quartz (SiO2) (P3221), substitutional Ag impurity at the Si site, net spin moment: 1 μB for charge 0, 0 μB for charge -1
functional: HISS
remark: a lower electronic state was found; one vibration describes it poorly; such values missed their lab check
Huang-Rhys parameter for charge state 0, from the relaxed geometry of charge state -1: 65
effective phonon energy ħΩ in charge state 0, along the 0/-1 configuration coordinate: 17 meV
Huang-Rhys parameter for charge state -1, from the relaxed geometry of charge state 0: 85
effective phonon energy ħΩ in charge state -1, along the 0/-1 configuration coordinate: 21 meV
PL FWHM (0 K, electron capture, initial charge 0): 0.51 eV
spectral width of the emission at T = 0 K (h⁺ capture, initial q = -1): 0.50 eV